First-principles data

Formula; Symmetry; Method; net spin moment [Bohr magnetons per atom]
ZrPtSn; F-43m; DFT (r2SCAN); 0.00